Simulation summary

With r2SCAN+U, we obtain for tetragonal O6ReSr2Ti (No. 83) a crystal density of 6.86 g/cc and an energy relative to competing phases of 14 meV/atom.
With r2SCAN, we obtain for tetragonal AuCNaO3 (No. 140) a crystal density of 2.82 g/cc and a cohesive energy (E_coh) of 4.70 eV/atom.
Calculations on orthorhombic Fe2OSe2Sr (No. 59) with r2SCAN yield a crystal density of 4.98 g/cc, an energy relative to competing phases of 29 meV/atom and a cohesive energy (E_coh) of 4.55 eV/atom.
Calculations on rhombohedral Cs2O7PbTa2 (No. 166) with r2SCAN yield a crystal density of 5.20 g/cc, an energy relative to competing phases of 146 meV/atom and a cohesive energy (E_coh) of 5.78 eV/atom.
With r2SCAN+U, we obtain for BaCoSiO4 (Cc) a crystal density of 4.55 g/cc and an energy relative to competing phases of 2 meV/atom.
Calculations on orthorhombic BiCrSe3 (No. 62) with r2SCAN+rVV10 yield a crystal density of 6.94 g/cc, an energy relative to competing phases of -3 meV/atom and a cohesive energy (E_coh) of 3.52 eV/atom.
Calculations on monoclinic Cl8FeSe (No. 8) with r2SCAN+rVV10 yield a crystal density of 2.70 g/cc, an energy relative to competing phases of 74 meV/atom and a cohesive energy (E_coh) of 2.48 eV/atom.
With r2SCAN+rVV10, we obtain for Y3SbTe3 (R3m) a crystal density of 5.52 g/cc, an energy relative to competing phases of 83 meV/atom and a cohesive energy (E_coh) of 4.86 eV/atom.
With r2SCAN+D3, we obtain for hexagonal zirconium triiodide (No. 193) a crystal density of 5.12 g/cc, an energy relative to competing phases of 6 meV/atom and a DOS at the Fermi level of 0.34 per eV per atom. In experiments on it, the density is 5.18 g/cm³ (hexagonal).
Calculations on tetragonal AsCuTiZr (No. 129) with r2SCAN yield a crystal density of 6.78 g/cc, an energy relative to competing phases of 256 meV/atom, a cohesive energy (E_coh) of 4.85 eV/atom and a DOS at the Fermi level of 0.66 per eV per atom.
With r2SCAN+D4, we obtain for hexagonal ordered GeTe0.5Se0.5 (No. 186) a crystal density of 5.55 g/cc.
Calculations on tetragonal Nb6Ti2Zr (No. 139) with PBE yield a crystal density of 7.44 g/cc, a cohesive energy (E_coh) of 6.47 eV/atom and a DOS at the Fermi level of 1.81 per eV per atom.
With r2SCAN, we obtain for monoclinic C3FeMn5 (No. 8) a crystal density of 6.66 g/cc, an energy relative to competing phases of 47 meV/atom, a cohesive energy (E_coh) of 4.87 eV/atom and a DOS at the Fermi level of 0.58 per eV per atom.
With r2SCAN+rVV10, we obtain for Na3PS4 (P-43m) a crystal density of 1.23 g/cc, an energy relative to competing phases of 95 meV/atom and a cohesive energy (E_coh) of 3.37 eV/atom. As measured, Na3PS4 (cubic, I-43m) has a density of 2.2 g/cm³ (approximate value).
Calculations on rhombohedral CrLiMn2O6 (No. 146) with r2SCAN+U yield a crystal density of 4.74 g/cc.
Calculations on Cs3YF6 (P21/c) with r2SCAN yield a crystal density of 4.19 g/cc and a cohesive energy (E_coh) of 4.71 eV/atom.
Calculations on NiBr2 (R-3m) with r2SCAN+rVV10 yield a crystal density of 5.19 g/cc, an energy relative to competing phases of -312 meV/atom and a cohesive energy (E_coh) of 3.32 eV/atom. As measured, NiBr2 (R-3m) has a density of 5.1 g/cm³ and a cohesive energy of 2.97 eV per atom.
With r2SCAN+rVV10, we obtain for rhombohedral IrNa2O6Ru (No. 148) a crystal density of 5.93 g/cc, an energy relative to competing phases of 29 meV/atom and a cohesive energy (E_coh) of 4.68 eV/atom.
With PBE, we obtain for K2PtBr6 (P21/c) a crystal density of 4.18 g/cc, an energy relative to competing phases of -75 meV/atom and a cohesive energy (E_coh) of 2.74 eV/atom. In experiments on K2PtBr6 (J1_1 type, Fm-3m), the density is 4.57 g/cm³ (X-ray density).
With r2SCAN, we obtain for monoclinic BaO4Rh2 (No. 11) a crystal density of 6.74 g/cc and a cohesive energy (E_coh) of 5.05 eV/atom.
With r2SCAN, we obtain for orthorhombic cesium peroxide (No. 71) a crystal density of 4.70 g/cc, an energy relative to competing phases of -84 meV/atom and a cohesive energy (E_coh) of 2.91 eV/atom. In the lab, Cs2O2 (Immm) shows a density of 4.74 g/cm³ (powder, X-ray density).
With r2SCAN, we obtain for Th2AsP2 (P4/nmm) a crystal density of 8.18 g/cc, an energy relative to competing phases of 53 meV/atom, a cohesive energy (E_coh) of 5.75 eV/atom and a DOS at the Fermi level of 0.48 per eV per atom.
Calculations on monoclinic bismuth telluride (No. 12) with r2SCAN+rVV10 yield a crystal density of 7.68 g/cc, an energy relative to competing phases of 66 meV/atom and a cohesive energy (E_coh) of 2.72 eV/atom. As measured, Bi2Te3 (R-3m) has a cohesive energy of 2.34 eV per atom (heats of formation). As measured, Bi2Te3 (tetradymite, R-3m) has a density of 7.7 g/cm³.
Calculations on cubic Rh3Sb (No. 221) with r2SCAN yield a crystal density of 11.81 g/cc, a cohesive energy (E_coh) of 4.99 eV/atom and a DOS at the Fermi level of 0.383 per eV per atom.